Calculated properties

formula; theory; remark; result
I-42d CuAlSe2(110) on I-42d ZnGeAs2(110); r2SCAN+rVV10; not checked against measurements; "valence band offset ΔE_v (positive if lower in the substrate) -0.35 eV; conduction band offset ΔE_c (positive if lower in the substrate) 0.57 eV"
hafnium triselenide/platinum diselenide van der Waals heterostructure; r2SCAN+rVV10; -; "binding energy per unit area 16.13 meV/Å^2; interfacial distance 3.481 Å; interface dipole (ID) -0.109 eV"
osmium(0001) on top of polar orthorhombic hafnia-type hafnium oxide (210); r2SCAN+rVV10; -; film–substrate separation 1.98 Å
lanthanum oxychloride (001) (P4/nmm)/titanium(10-10) (P63/mmc) interface; r2SCAN+rVV10; this method missed its lab check; film electronic permittivity (out-of-plane) 3.95